Simulation summary

Q: What does HSE06 give for ZnHg₇Se₂Te₄S₂ (#1) (remark: doubtful: it includes the strain energy of another functional's geometry)?
A: The formation energy referenced to the Cm phases of Zn₄SeTe₂S and Hg₄SeTe₂S is 5.271 meV atom⁻¹.